When the (110) surface plane of AgLa3O6 (P2/m, No. 10) (12.7 Å film) is calculated with DFT (PBEsol), the surface energy is 0.70 J m⁻².
When the (110) surface plane of Rh4ZrSc5 (P4/mmm, No. 123) (9.0 Å film) is calculated with PET-OMat-S (machine-learned potential), the surface energy is 1.42 J m⁻².